Simulation summary

r2SCAN+rVV10 run on Al2TlBr8 (#12) finished: nearest neighbours (Al–Br) = 2.27 Å, nearest neighbours (Tl–Br) = 2.98 Å
r2SCAN meta-GGA run on Ru5TaSc2Si2 (#127) finished: nearest neighbours (Ru–Si) = 2.34 Å, nearest neighbours (Ta–Ru) = 2.66 Å, nearest neighbours (Sc–Si) = 2.78 Å
r2SCAN+rVV10 run on C10H14O4 (C2) finished: nearest neighbours (C–H) = 1.09 Å, nearest neighbours (C–O) = 1.40 Å
r2SCAN+rVV10 run on KEuGeS4 (P21) finished: nearest neighbours (Ge–S) = 2.18 Å, nearest neighbours (Eu–S) = 2.85 Å, nearest neighbours (K–S) = 3.20 Å
r2SCAN meta-GGA run on Zn2Rh4TiSi (#123) finished: nearest neighbours (Rh–Si) = 2.54 Å, nearest neighbours (Rh–Zn) = 2.54 Å, nearest neighbours (Ti–Rh) = 2.63 Å
r2SCAN meta-GGA run on AuPdRhY (#47) finished: nearest neighbours (Pd–Au) = 2.86 Å, nearest neighbours (Y–Rh) = 2.86 Å
r2SCAN meta-GGA run on Sn2CuLa6 (#189) finished: nearest neighbours (La–Cu) = 2.96 Å, nearest neighbours (La–Sn) = 3.40 Å
r2SCAN meta-GGA run on Ti2PdCu3 (C2/c) finished: nearest neighbours (Cu–Cu) = 2.40 Å, nearest neighbours (Pd–Cu) = 2.54 Å, nearest neighbours (Ti–Ti) = 2.55 Å
r2SCAN meta-GGA run on Pt2Ru3V4 (#12) finished: nearest neighbours (V–V) = 2.52 Å, nearest neighbours (V–Ru) = 2.56 Å, nearest neighbours (V–Pt) = 2.64 Å
r2SCAN meta-GGA run on MnPd2Si (#63) finished: nearest neighbours (Pd–Si) = 2.43 Å, nearest neighbours (Mn–Si) = 2.75 Å
r2SCAN meta-GGA run on Sn2RhBa6 (#14) finished: nearest neighbours (Ba–Rh) = 2.97 Å, nearest neighbours (Ba–Sn) = 3.52 Å
r2SCAN+rVV10 run on PuNp3Tl3Se8 (#166) finished: nearest neighbours (Np–Se) = 2.90 Å, nearest neighbours (Pu–Se) = 2.91 Å, nearest neighbours (Tl–Se) = 3.30 Å
r2SCAN meta-GGA run on Ga2AgSr (#166) finished: nearest neighbours (Ag–Ga) = 2.65 Å, nearest neighbours (Sr–Ga) = 3.32 Å
r2SCAN meta-GGA run on Ag4In5Ga2 (P-1) finished: nearest neighbours (Ag–Ga) = 2.72 Å, nearest neighbours (Ag–In) = 2.96 Å, nearest neighbours (In–In) = 2.97 Å
r2SCAN meta-GGA run on Ni5TiSb (#123) finished: nearest neighbours (Ni–Ni) = 2.52 Å, nearest neighbours (Ti–Ni) = 2.52 Å, nearest neighbours (Ni–Sb) = 2.57 Å
r2SCAN meta-GGA run on MgCoP (Pnma) finished: nearest neighbours (Co–P) = 2.25 Å, nearest neighbours (Mg–P) = 2.63 Å
r2SCAN meta-GGA run on Ta3AlC (Cmcm) finished: nearest neighbours (Ta–C) = 2.18 Å, nearest neighbours (Ta–Al) = 2.71 Å
r2SCAN+rVV10 run on ScLa3O (#221) finished: nearest neighbours (La–O) = 2.55 Å, nearest neighbours (La–Sc) = 3.61 Å
r2SCAN meta-GGA run on Sc3Se2 (#166) finished: nearest neighbours (Sc–Se) = 2.70 Å
r2SCAN meta-GGA run on Ti5AgSn3 (P63/mcm) finished: nearest neighbours (Ti–Ag) = 2.77 Å, nearest neighbours (Ti–Sn) = 2.78 Å, nearest neighbours (Ti–Ti) = 2.82 Å
r2SCAN meta-GGA run on Ca6N3IBr2 (#164) finished: nearest neighbours (Ca–N) = 2.47 Å, nearest neighbours (Ca–Br) = 3.09 Å, nearest neighbours (Ca–I) = 3.27 Å
r2SCAN meta-GGA run on ordered Mg0.5Cd0.5S (#156) finished: nearest neighbours (Mg–S) = 2.45 Å, nearest neighbours (Cd–S) = 2.53 Å
r2SCAN meta-GGA run on Al6Cu6Ti (#71) finished: nearest neighbours (Cu–Cu) = 2.45 Å, nearest neighbours (Cu–Al) = 2.50 Å, nearest neighbours (Ti–Al) = 2.85 Å
r2SCAN meta-GGA run on RhAuF5 (#15) finished: nearest neighbours (Rh–F) = 1.96 Å, nearest neighbours (Au–F) = 2.12 Å
r2SCAN meta-GGA run on CoY5Se4 (#87) finished: nearest neighbours (Y–Co) = 2.59 Å, nearest neighbours (Y–Se) = 2.88 Å
r2SCAN meta-GGA run on PuYbLi2F8 (#82) finished: nearest neighbours (Li–F) = 1.90 Å, nearest neighbours (Yb–F) = 2.27 Å, nearest neighbours (Pu–F) = 2.32 Å
r2SCAN meta-GGA run on AlVO4 (P2/c) finished: nearest neighbours (V–O) = 1.76 Å, nearest neighbours (Al–O) = 1.86 Å
r2SCAN meta-GGA run on Am2Ce3O10 (#12) finished: nearest neighbours (Am–O) = 2.33 Å, nearest neighbours (Ce–O) = 2.35 Å
r2SCAN meta-GGA run on Zn2La3Ge4 (#12) finished: nearest neighbours (Zn–Ge) = 2.49 Å, nearest neighbours (Ge–Ge) = 2.59 Å, nearest neighbours (La–Ge) = 3.06 Å
r2SCAN meta-GGA run on CuPt2TiLa (#119) finished: nearest neighbours (Pt–Cu) = 2.60 Å, nearest neighbours (Ti–Pt) = 2.60 Å, nearest neighbours (La–Pt) = 3.13 Å
r2SCAN meta-GGA run on Ir3CaBa2O12 (#12) finished: nearest neighbours (Ir–O) = 1.85 Å, nearest neighbours (Ca–O) = 2.33 Å, nearest neighbours (Ba–O) = 2.64 Å
r2SCAN meta-GGA run on Pd6Cu5In (Cmmm) finished: nearest neighbours (Pd–Cu) = 2.57 Å, nearest neighbours (Pd–In) = 2.66 Å